Calculated properties

ωB97M-V/SMD//B3LYP-D4 with no outer waters predicts that the aqueous conversion of [VO2(C4H6O6)(H2O)3]⁺ (distorted octahedral, singlet, ligand bound by 1 carboxyl O, protonated at alcohol O ×2 and carboxyl O ×2) to [VO(C4H5O6)(OH)(H2O)2]⁺ (trigonal bipyramidal, singlet, ligand bound by 1 alcohol O, protonated at alcohol O and carboxyl O ×2) (balanced by liquid water; ligand, in any protonation state: L-tartrate) (remark: not checked against measurements) has a standard Gibbs free energy change at 25 °C of -0.2 kJ mol⁻¹.

r2SCAN gives zinc-blende SiC (3C, F-43m) with 3.7% P substitution on the Si sublattice (1.8×10²¹ dopants/cm³) (periodic neutral impurities, r2SCAN lattice of the undoped host, spin-orbit coupling neglected) (remark: not checked against measurements) a Fermi level position above the CBM of 0.701 eV.